Calculated properties

hybrid DFT (HSE06) run on monoclinic zirconium dioxide (space group P2₁/c), chlorine replacing oxygen adjacent to a vacancy on the oxygen sublattice, charge -2, spin 1/2, on the O site with 4 Zr at a mean 2.21 Å and the O site with 3 Zr at a mean 2.09 Å, about C1 symmetry, nucleus: Zr with 6 O at 2.10 to 2.30 Å, with the most spin (remark: not checked against measurements) finished: quadrupole coupling eQVzz/h of ⁹¹Zr = -30.8 MHz, field-gradient asymmetry η = 0.47